Computed values

Compound  Symmetry  Case  Functional  Result  observed
PdPtCoSi3  P4mm, tetragonal  P = 15 GPa  r2SCAN meta-GGA  relative volume change -6.298 %  -
Hg4ZnMgTe6  Cm, monoclinic  -  HSE06 hybrid DFT  cell volume per atom 34 Å³ per atom  -
GaAlAu2O4  R-3m, rhombohedral  -  r2SCAN+D3(BJ)-ATM  low-frequency dielectric constant 12  -
CoRuCuAl2  P4mm  +3.6% shear strain between [001] and [100]  r2SCAN meta-GGA  electronic density of states near the Fermi level (within about 0.2 eV) 0.660 states/eV per atom; ΔE vs. the undeformed cell 6.814 meV/atom; shear component of the stress tensor 4.925 GPa  -
rock-salt HgS  Fm-3m  -  r2SCAN meta-GGA  enthalpy of formation 0.0 eV/atom  HgS (P3121): formation enthalpy -58.2 kJ/mol (298 K, red form)
AlAgZr  P-62m, hexagonal  -  r2SCAN meta-GGA  lattice parameter a 6.794 Å; cell length c 4.211 Å; mass density 6.691 g/cm³; average nearest-neighbour interatomic distance 2.712 Å  -
Hg2Cd3S3Te2  I-4m2, tetragonal  under uniaxial strain of -1.2% in the [001] direction  SOGGA11  cell volume per atom 32 Å³ per atom  -
Mg5Se4Te  I4/mmm, tetragonal  -  DFT (PBEsol)  imaginary part of the refractive index at 193 nm 2.454  -